{"compound": "ordered Hf0.5Zr0.5O2", "space_group": "No. 7", "system": "defect pair of a Ta-for-Hf substitution and H at an interstitial site, polar orthorhombic phase, alternating Hf/Zr (001) layers, charge state +1, S = 1/2, approximately C1 symmetry", "method": "DFT-HSE06", "remark": "this charge is never the stable one", "net spin on all the H atoms [electrons]": 0.02, "net spin on all the Hf atoms [electrons]": 0.02, "net spin on all the O atoms [electrons]": 0.22, "net spin on all the Ta atoms [electrons]": 0.68, "net spin on all the Zr atoms [electrons]": 0.07}